[DFT (r2SCAN)] copper chromium fluoride Cu3CrF7 (space group C2/c): net spin moment = 0.00 μB per atom
[PBE+U] bismuth manganese iron oxide Bi3Mn2FeO9 (space group C2/m): net spin moment = 0.87 μB per atom